## Nb4C3N [Pm-3m]
r²SCAN results
remark: doubtful: the cell and its end members may not have kept one structure
energy of mixing from NbC and NbN in the Fm-3m structure: -18.58 meV/atom